First-principles data

Formula, Space group, Case, Theory, Calculated band-gap energy [eV]
tetragonal CaNb₄Pd₂, "P4/mmm, No. 123", -, r2SCAN, 0.00
TiCr3B8, R3m, -, r2SCAN, 0.00
orthorhombic Mn₂AlO₅(OH), "Pmn2₁, No. 31", -, r2SCAN, 1.00
monoclinic Ga₂ZrO₅, "C2/m, No. 12", -, r2SCAN, 3.82
tetragonal Ni₄Pd₃Cu, "P4mm, No. 99", -, r2SCAN, 0.00
trigonal KTlBiF₆, "P31c, No. 159", -, GW (G₀W₀@HSE06), 6.02
cubic MgSb₂S₄, "Fd3̄m, No. 227", -, r2SCAN, 1.50
orthorhombic K₅BaNb₆O₁₈, "Immm, No. 71", -, r2SCAN, 0.00
monoclinic Hf₆Ge, "Cm, No. 8", spin polarisation off, r2SCAN, 0.00
needle-like strontium hafnium selenide, -, -, r2SCANh, 1.09
tetragonal KSr₅Ti₄V₂N₁₂, "P4mm, No. 99", -, PBEsol, 0.00
orthorhombic CuGe₂Sb₃, "Imm2, No. 44", spin polarisation off, r2SCAN+rVV10, 0.00
orthorhombic Sb(BF₄)F₄, "Cmcm, No. 63", -, G0W0 with spin-orbit coupling, 10.01
rhombohedral MoBO₃, "R3̄c, No. 167", -, HSE06, 3.09
monoclinic C₂O₄N₄S₃, "C2/c, No. 15", -, HSE06+D3, 2.81
Sc3ZrN, Pm-3m, -, r2SCAN, 0.00